With PBEsol on HSE06 geometries, we obtain for a ruthenium substitutional on indium (Ru_In) in bixbyite In₂O₃ (charge +2, spin 3/2, on the In site with 6 O at a mean 2.18 Å, about S6 symmetry, nucleus: In with 6 O at 2.10 to 2.33 Å, 3.36 Å from the atom with the most spin, mean of 6 alike) (remark: the sign means little, as η is near 1) a quadrupole coupling eQVzz/h of ¹¹⁵In of 165 MHz.

Calculations on a free pair of neutral titanium and bismuth atoms (lowest electronic state found, relative to the separate atoms) with scalar-relativistic MP2 (remark: not checked against measurements; lacks spin-orbit coupling, which matters here) yield an interaction energy (1.8 Å apart) of 6.975 eV, an interaction energy (2 Å apart) of 1.405 eV, an interaction energy (2.2 Å apart) of 0.470 eV and an interaction energy (2.4 Å apart) of -0.466 eV.

Calculations on the head-to-tail 90° domain wall on (101) in polar orthorhombic (Pca21) ZrO2 (a twin that exchanges a and c, by the operation (c,-b,a)) with r2SCAN+rVV10 (remark: not checked against measurements) yield a calculated band gap (of a single domain, on the supercell's k-mesh) of 4.4 eV, a calculated band gap (with the walls, on the supercell's k-mesh) of 4.1 eV, a valence band edge relative to a single domain's of 0.24 eV, a conduction band edge relative to a single domain's of -0.07 eV and a size of the potential step across the wall of 0.22 eV.

Calculations on the hop of a host Si atom into an adjacent Si vacancy in VSi₂ (space group P6₂22) (2.47 Å jump with fractional vector 0.33, 0.16, 0.33) with r2SCAN + a wind-force scattering model (remark: this method missed its lab check; its sign is often wrong in transition metals) yield an electron-wind coefficient K, the wind's effective charge times the resistivity (negative if pushed along the electron flow) (current along the jump) of -44 μΩ cm, an electron-wind coefficient K, the wind's effective charge times the resistivity (negative if pushed along the electron flow) (current along c) of -25 μΩ cm and an electron-wind coefficient K, the wind's effective charge times the resistivity (negative if pushed along the electron flow) (current across c) of -98 μΩ cm.

Calculations on an aluminum interstitial defect (Alᵢ) in Si (charge +2, spin 1/2, about Td symmetry, nucleus: Al with 10 Si at 2.48 to 2.77 Å, part of the defect and with the most spin) with r2SCAN on HSE06 geometries yield a quadrupole coupling eQVzz/h of ²⁷Al of 0.00 MHz and a net spin on the atom (in its Voronoi cell) of 0.228 electrons.

Calculations on the gas-phase ion-pair formation e⁻ + GaCl(NMe2) → Ga(NMe2)⁺ + Cl⁻ + e⁻ with CCSD(T)//ωB97X-D3(BJ) (remark: not checked against measurements) yield a thermochemical threshold energy at 0 K of 6.43 eV.

With CCSD(T)//ωB97X-D3(BJ), we obtain for formation of C3H5⁻ (allyl anion) and neutral In by DEA to gaseous In(allyl) (remark: not checked against measurements; a structure keeps a stray imaginary mode) a thermochemical threshold energy at 0 K of 1.44 eV.

With HSE06 on r2SCAN geometries, we obtain for an O atom (bonded to 2 In, 1 Ga and 1 Zn; 2.68 Å from the defect) at interstitial H (charge +1; as a hydroxyl; nearest metals Zn at 2.5 Å, In at 2.7 Å, Ga at 2.8 Å, Ga at 3.0 Å and In at 3.1 Å) in amorphous In-Ga-Zn oxide (In:Ga:Zn = 3:1:2) (remark: such values missed their lab check; a learned potential made the glass; the structure isn't a minimum in HSE06) a quadrupole coupling C_Q of ¹⁷O of 3.29 MHz.

With DD-r2SCAN, we obtain for interstitial oxygen complexed with a gallium-on-zinc antisite defect (Oᵢ–Ga_Zn) in InGaZnO₄ (space group P2/m) (with its cations ordered, in its lowest form at each charge) (remark: not checked against measurements) a lowest principal value of the elastic dipole (positive if it expands the crystal) (charge -1, Fermi level at the valence band top) of 3.0 eV, a middle principal value of the elastic dipole (positive if it expands the crystal) (charge -1, Fermi level at the valence band top) of 15.8 eV and a highest principal value of the elastic dipole (positive if it expands the crystal) (charge -1, Fermi level at the valence band top) of 18.6 eV.

With transition-state theory on r2SCAN-D4//PBE0-D3(BJ), we obtain for the gas-phase reaction Ta(NtBu)H(NMe2)2 → Ta(NtBu)(NMe2) + HNMe2 (remark: not checked against measurements; the saddle lies below the separated products) a log10 of the high-pressure rate constant in s⁻¹ (200 °C) of -19.3, a log10 of the high-pressure rate constant in s⁻¹ (300 °C) of -12.7 and a log10 of the high-pressure rate constant in s⁻¹ (400 °C) of -8.0.

With r2SCAN+rVV10, we obtain for tetraisopropoxohafnium adsorbed on a-WO₃ with 4.1 OH/nm² (W native oxide model) (1.46 nm² cell) (remark: one patch of a glass that a learned potential made) a change in the cell's dipole moment on adsorption (positive if its positive end points outward) of 0.90 e Å, a zero-point correction to the adsorption energy of 0.12 eV and a harmonic entropy of adsorption (250 °C, 1 bar) of -291 J/(mol K).

With r2SCAN+rVV10//rev-vdW-DF2, we obtain for an adlayer of SiF on Mo(111) (1.2 nm² cell) (remark: lies above a mixture of thinner and denser layers in rev-vdW-DF2) a mean formation energy per adsorbate (6.7 per nm², against HF(g), SiH4(g) and H2(g)) of -3.00 eV.

With RPBE//rev-vdW-DF2, we obtain for the dissociation of adsorbed SiI₃N(CH₃)₂ into adsorbed SiI₂N(CH₃)₂ and adsorbed I on the Si-terminated (021) surface of C49-TiSi₂ (indexed with a < c < b) (remark: not checked against measurements) a reaction energy (each species adsorbed separately) of -1.05 eV.

Calculations on the aqueous cleavage of the Si-N bond of Si(NHSiH3)2(OH)-NHSiH3 (a cluster model of silicon nitride) by NH2O⁻ (3 further explicit waters, etchant at 1 mol/L, associative path) with r2SCAN-D4/SMD//B3LYP-D4 (remark: this method missed its lab check; ωB97M-V's Si-N barriers are far below those from measured etch rates) yield a Gibbs energy barrier at 25 °C (largest rise from the reactants or any minimum reached first) of 47.7 kJ/mol and a log10 of the Eyring rate per bond in s⁻¹ (25 °C, 1 mol/L of etchant) of 4.4.

Calculations on a 4-atom Mo cluster on graphene (lowest flat-lying form) with r2SCAN+rVV10 yield a shortest Mo-Mo distance within the cluster of 2.23 Å, a shortest distance to a surface C atom of 2.29 Å, a net Bader charge on the cluster of 1.30 e, a net Hirshfeld spin moment on the cluster of 1.0 μB and an adhesion energy against the free cluster frozen in this shape (positive if bound) of 1.91 eV.

Calculations on a Cl atom (in Cl3Hf; bonded to Hf, and to 2 Zn of the surface) of reacted HfCl4 (split into Cl3Hf (on F, O and Zn) and Cl (on Zn)) on fluorinated wurtzite ZnO(10-10), with 11.9 F per nm² (coverage 0.75 per nm²) with r2SCAN ΔSCF on r2SCAN+rVV10 geometries (remark: its lab check passed, but had no case like this; the surface is metastable, as it has a lower form; other products may be lower) yield a core-level Cl 2p3/2 binding energy (from the vacuum level of the adsorbate-free surface, calibrated to one measured line) of 206.02 eV.